DFT results

Experimentally, CuO (tenorite, C2/c) has a density of 6.4 g/cm³. NaCl-type cupric oxide was studied in r²SCAN, where its lattice constant a equals 4.192 Å, its density equals 7.170 g/cm³, its mean distance to the nearest neighbour equals 2.096 Å and its mean distance from Cu to its 6 nearest neighbours equals 2.096 Å.
Si substituting for Sn (7-fold site) in Ru3Sn7 (space group Im-3m) (1 in 28) was studied in HSE (remark: doubtful: the cell isn't fully relaxed), where its computed gap between filled and empty levels equals 0.000 eV.
The (111) surface of Na (space group Im-3m) (19.3 Å film) was studied in GGA-PBEsol (remark: doubtful), where its density of states within about 0.2 eV of the Fermi level equals 0.574 states/eV per atom.
Within r2SCAN+SOC, a neutral La-on-Pd antisite in La2PdCu3Al4 (space group P-4m2) (40-atom cell, from the pure elements) is found to have a formation energy of 2.64 eV.
Within GGA-PBEsol, a neutral missing O atom (VO) (4-fold site) in CsFeMo2O8 (space group No. 147) (36-atom supercell) (remark: not the ground state; doubtful) is found to have a computed widest gap near the Fermi level of 0.880 eV.
Within r²SCAN, As replacing Nb (AsNb) in D022 niobium trialuminide (x_As = 20%) is found to have a lattice constant a of 3.865 Å, a lattice constant c of 8.687 Å, a mean distance from the doped site to its 12 nearest neighbours of 2.940 Å and a change in volume per atom of 2.930 %.
Co replacing Mn (CoMn) (site 2 of 2) in CaMn2SnO6 (space group No. 146) (sublattice concentration 1/8) was studied in BEEF-vdW (remark: doubtful: it includes the strain energy of another functional's geometry), where its substitution energy equals 1.87 eV.
Within HSE, a neutral C vacancy (next to 2 Si and 2 Ta) in TaSiC2 (space group P-4m2) (32-atom cell, from the pure elements) (remark: doubtful: it includes the strain energy of another functional's geometry) is found to have a formation energy of 2.12 eV.
Br substituting for Cl (site 2 of 2) in Na2CaPbCl6 (space group R3) (1 in 18) was studied in DD-r2SCANH, where its computed widest gap near the Fermi level equals 6.979 eV and its computed gap between filled and empty levels equals 6.979 eV.
Si replacing Ga (Si_Ga) in V2GaC MAX phase (sublattice concentration 1/8) was studied in HSE, where its density of states within about 0.4 eV of the Fermi level equals 0.394 states/eV per atom.
Within HSE, B replacing Al (BAl) in calcium titanate-type magnesium aluminate (sublattice concentration 1/12) is found to have a lattice constant a of 2.759 Å, a lattice constant b of 9.187 Å, a lattice constant c of 9.427 Å, a mean distance from the doped site to its 6 nearest neighbours of 2.013 Å and a change in volume per atom of 0.549 %.
Within r2SCAN+rVV10, a neutral Fe-on-Mn antisite defect (FeMn) in MnFeSi2 (space group No. 123) (32-atom supercell) (remark: doubtful: a missing or small moment may come from starting with too little spin, or none) is found to have a density of states within about 0.4 eV of the Fermi level of 0.664 states/eV per atom.
Within r²SCAN, a neutral Mg-on-Zn antisite defect (MgZn) in Sr5MgZn2 (space group No. 69) (32-atom supercell) is found to have a density of states within about 0.4 eV of the Fermi level of 1.058 states/eV per atom.
InAlSbAs (space group No. 156) was studied in GGA-PBEsol, where its formation energy equals -0.17 eV/atom.
Dy substituting for Lu in Lu2Sn2O7 (space group Fd-3m) (1 in 8) was studied in HSE, where its computed gap between filled and empty levels equals 4.386 eV, its net spin moment of the cell equals 5 μB and its largest spin moment on one atom equals 4.909 μB.
InGaTe3(001) surface (space group No. 14) (t_film = 11.0 Å) was studied in HSE, where its mean distance to the nearest neighbour equals 2.620 Å, its distance between the film's outermost nuclei equals 10.05 Å and its shortest distance between two atoms equals 2.508 Å.